First-principles data

reaction of Ga(CH3)2(OH) with H2O to form Ga(CH3)(OH)2 and CH4 in the gas phase | ωB97X-D3(BJ) | r_Ga–O (new bond in product 1) 1.79 angstrom | Mayer bond order of the new Ga-O bond in the first product 1.10 | Hirshfeld partial charge on the Ga atom of the first product 0.61 e | length of the new hydrogen–carbon bond in the second reaction product 1.10 angstrom | MBO(H–C) for the new bond in the second product 1.00
single Ir atom adsorbed on V(110) | PBEsol | closest V separation at the diffusion saddle point (lowest-barrier hop) 2.26 angstrom | height above the topmost atom of the clean surface at the saddle point of the lowest-barrier hop 1.71 angstrom | atoms-in-molecules (AIM) charge at the saddle point of the minimum-barrier hop -1.03 e | absolute Hirshfeld spin moment of the adatom at the saddle point of the easiest hop 0.00 Bohr magnetons
amorphous In-Ga-Zn oxide (In:Ga:Zn = 1:3:6), O vacancy with one H 2.3 Å away (charge 0; as H on metal; the missing O was bonded to 1 Ga and 2 Zn; the metals nearest to the vacant site are Ga at 1.7 Å, Zn at 1.8 Å, Zn at 2.2 Å, Zn at 2.6 Å and Ga at 3.2 Å) | HSE06 on r²SCAN geometries (remark: not checked against measurements; a learned potential made the glass; this form is never the stable one in HSE06) | standard deviation of the complete electron paramagnetic resonance line shape from hyperfine coupling to indium, gallium and hydrogen nuclei 94.1 mT | square root of the second central moment of the full EPR spectrum due to In, Ga and H hyperfine interactions without the nucleus contributing most 10.4 mT | unpaired-spin participation ratio relative to the cell size (about 150 atoms) 0.038
clean (-111) face of HfO2 in the monoclinic phase, F atom (bonded to Hf of the surface) of reacted CF2 (split into CF (on Hf and O) and F (on Hf)), adsorbate coverage of 0.76 per nm² | HSE06 ΔSCF on r²SCAN+rVV10 geometries (remark: not checked against measurements; other products may be lower) | F 1s XPS chemical shift referenced to the F atom bonded to C in the free CF2 molecule -6.60 eV
the aqueous cleavage of the Si-N bond of Si(NH2)2(OH)-NH2 (a cluster model of silicon nitride) by H2F3⁻, 3 further explicit waters, etchant at 1 mol/L, a second alternative to the lowest path found, associative path | PBE0-D3(BJ)/SMD//B3LYP-D4 (remark: this method missed its lab check; ωB97M-V's Si-N barriers are far below those from measured etch rates) | Gibbs free energy barrier at 25 °C (largest rise from the reactants or any preceding minimum) 31.9 kJ mol⁻¹
bare InAs(110) surface, band of the As-Si stretch of Si bonded to As and three C (one mode per cell) at the reacting site after the step SiMe3(NMe2) → SiMe3* + NMe2*, cell area 1.6 nm² | PBEsol (remark: the product may have lower forms) | average bond length for the stretching mode 2.377 angstrom
GB diffusion of C in the Σ5 (210)[001] symmetric tilt GB of fcc Ir | RPBE (remark: the same calculation in r2SCAN missed its lab check) | Em(C_i) along [001] 0.79 eV | Em(C_i) along [1-20] 1.32 eV
wurtzite gallium nitride (No. 186), fluorine–zinc complex (F(N)–Zn(Ga)), charge 0, spin 1/2, about C1 symmetry, nucleus: F with 2 Ga at 1.98 to 1.99 Å and 1 Zn at 2.20 Å, part of the defect, 2.64 Å from the atom with the most spin | r²SCAN on HSE06 geometries (remark: this charge is never the stable one) | spin density integrated over the atom's Voronoi cell 0.121 electrons
amorphous In-Ga oxide (In:Ga = 1:1), In atom (bonded to 5 O and 1 H; to 6 O without the defect; 2.01 Å from the defect) at an O vacancy holding one H (charge -1; as H on metal; the missing O was bonded to 3 In and 1 Ga; nearest metals Ga at 1.7 Å, In at 2.0 Å, In at 2.4 Å, In at 2.7 Å and In at 2.9 Å) | r2SCAN (remark: not checked against measurements; a learned potential made the glass; the structure isn't a minimum in HSE06; it may ionize in a larger cell; metals trap two of the electrons, and in HSE06 such forms are almost never as stable as charge +1; without the cell's charged background, about 0.2 eV higher per unit of positive charge; with the core hole its sign may differ) | initial-state contribution to the In 1s binding energy shift from the average over In atoms in the defect-free film 0.23 eV | initial-state ΔBE(In 1s) vs. the same atom without the defect 0.51 eV
amorphous In-Ga-Zn-O (In:Ga:Zn = 1:4:1), hydroxyl's O at an O vacancy holding two H (charge +2) | HSE06 on r²SCAN geometries (remark: such values missed their lab check; a learned potential made the glass; some sites aren't minima in HSE06; some sites include a lasting rearrangement of the glass) | mean absolute ¹⁷O NQCC (C_Q) of 9 oxygen sites 5.42 MHz | minimum magnitude of the ¹⁷O quadrupolar coupling constant C_Q over 9 sites 3.93 MHz | max abs(C_Q) of ¹⁷O over 9 sites 7.22 MHz | 1σ dispersion in the magnitude of C_Q (e²qQ/h) for ¹⁷O over 9 sites 1.08 MHz
C_Ga near the Al2O3/GaN(0001) interface, 5.9 Å from the Al2O3/Ga-face GaN(0001) interface (interface 1), on the GaN side | HSE06 (remark: one site in one model; this method missed its lab check) | +2/+1 trap level above the GaN valence band edge 0.19 eV
bare anatase TiO2(101), reaction Si2Cl6 → SiCl3* + SiCl3* (dissociative adsorption; SiCl3 = trichlorosilyl), 1.16 nm² cell | r²SCAN+rVV10 | Hirshfeld charge on the reacting O atom in the transition state -0.40 e | change in the cell's outward dipole with the products adsorbed, from the surface before the step -0.40 e Å